Computed values

Q: What does r2SCAN+rVV10//rev-vdW-DF2 give for the reaction C2H4* → 2 CH2* on Si-terminated MnP-type RhSi(011) (axes b < a < c) (remark: the same calculation in rev-vdW-DF2 missed its lab check)?
A: The activation barrier relative to the adsorbed reactant is 1.79 eV and the apparent activation energy relative to the gas-phase reactant is 0.60 eV.

Task: estimate the r2SCAN+rVV10//rev-vdW-DF2 result for NHNH* dissociation to 2 NH* on Ni(111) (remark: the same calculation in rev-vdW-DF2 missed its lab check).
Answer: activation barrier relative to the adsorbed reactant 0.51 eV and apparent activation energy relative to the gas-phase reactant -1.77 eV

Q: What does rev-vdW-DF2 give for the elementary step HN(CH3)2* + * → N(CH3)2* + H* on tetragonal WSi2(112) with Si termination (remark: this method missed its lab check)?
A: The activation barrier relative to the adsorbed reactant is 0.97 eV and the apparent activation energy relative to the gas-phase reactant is -0.47 eV.

Task: estimate the RPBE//rev-vdW-DF2 result for the surface reaction MoO2Cl_ads → MoOCl_ads + O_ads on single-crystal Mo(111).
Answer: activation barrier relative to the adsorbed reactant 0.63 eV

Q: What does optB88-vdW//rev-vdW-DF2 give for the ring-opening step cyclo[C(CH2CH3)(O)CHCHCHCH]* -> CH3CH2C(O)CHCHCHCH* on the Ru(0001) surface (remark: the same calculation in rev-vdW-DF2 missed its lab check)?
A: The activation barrier relative to the adsorbed reactant is 0.64 eV.

Q: What does RPBE//rev-vdW-DF2 give for the surface reaction N2O_ads → N2_ads + O_ads on single-crystal Cu(111) (remark: the saddle is mainly another motion than the bond's breaking)?
A: The activation barrier relative to the adsorbed reactant is 0.76 eV and the apparent activation energy relative to the gas-phase reactant is 0.86 eV.

Q: What does rev-vdW-DF2 give for bond scission in CH2CH* to give CH2* and CH* on the N-terminated ε-TaN(10-11) slab (remark: this method missed its lab check)?
A: The activation barrier relative to the adsorbed reactant is 1.17 eV.

Q: What does optB88-vdW//rev-vdW-DF2 give for CH3O(ads) → HCHO(ads) + H(ads) on Al3Sc(111) with mixed Al/Sc termination (remark: the same calculation in rev-vdW-DF2 missed its lab check)?
A: The activation barrier relative to the adsorbed reactant is 1.30 eV.

Q: What does optB88-vdW//rev-vdW-DF2 give for formation of cyclo[CH(SiCl2)CHCHCHCH]* and Cl* from cyclo[CH(SiCl3)CHCHCHCH]* on the NiSi(111) facet with Ni/Si termination (remark: the same calculation in rev-vdW-DF2 missed its lab check)?
A: The activation barrier relative to the adsorbed reactant is 1.11 eV and the apparent activation energy relative to the gas-phase reactant is -0.79 eV.

Q: What does optB88-vdW//rev-vdW-DF2 give for the surface reaction AlF2_ads → AlF_ads + F_ads on single-crystal Rh(111) (remark: the same calculation in rev-vdW-DF2 missed its lab check)?
A: The activation barrier relative to the adsorbed reactant is 1.25 eV.

Q: What does optB88-vdW//rev-vdW-DF2 give for the reaction Ir(Me-amd)* → Ir(CH3NC(CH3)NCH2)* + H* on Al/Ir-terminated IrAl(110) (Me-amd: N,N'-dimethylacetamidinate) (remark: the same calculation in rev-vdW-DF2 missed its lab check)?
A: The activation barrier relative to the adsorbed reactant is 0.50 eV.

Q: What does rev-vdW-DF2 give for scission of CH2CHCH* into CH2CHC* and H* on the (011) face of PtSi terminated by Si (axes b < a < c) (remark: this method missed its lab check)?
A: The activation barrier relative to the adsorbed reactant is 2.17 eV.